Calculated properties

crystal	space group	method	result	experimental value
Mn4Zn3Ga	#229	r2SCAN	E_f -0.13 eV atom⁻¹	-
AgTiIO6	#149	r2SCAN+rVV10	density ρ 5.44 g/cm3; signed distance to the hull of all other phases (positive above) 53 meV/atom; crystal binding energy relative to isolated atoms 4.24 eV atom⁻¹	-
FeNb6O4	P4/mmm	PBEsol	E_f -1.47 eV atom⁻¹	-
Y2Zn2O5	#7	r2SCAN	density ρ 5.42 g/cm3; signed distance to the hull of all other phases (positive above) 77 meV/atom; crystal binding energy relative to isolated atoms 5.62 eV atom⁻¹	-
ThGaSi	#74	r2SCAN	density ρ 8.53 g/cm3; signed distance to the hull of all other phases (positive above) 9 meV/atom; crystal binding energy relative to isolated atoms 5.16 eV atom⁻¹; total density of states (TDOS) at E_F 0.58 per eV per atom	-
ErZrSbO5	P21/c	r2SCAN	volume per atom 13.9 Å3/atom	-
LiFe2NbO6	#60	r2SCAN	energy lowering from the most stable collinear to a spiral spin structure 3.0 meV per magnetic atom; canting angle from collinear alignment of the spin spiral's closest spins that rotate relative to each other 80 deg	-
Mn2RhH4Br	P-4m2	r2SCAN+rVV10	volume per atom 14.3 Å3/atom	-
Ga2O3 (gallium oxide)	#9	r2SCAN	incompressibility 73 GPa	Ga2O3 (β, C2/m): bulk modulus = 202 GPa
NaMgP	#129	LAK	magnetic moment per atom 0.00 Bohr magnetons per atom	-
(010) Cs5AgS2 surface	#14	r2SCAN	ionization potential (IP) 2.60 eV	-
FeSc2RuTe6	#7	r2SCAN+rVV10	magnetic moment per atom 0.00 Bohr magnetons per atom	-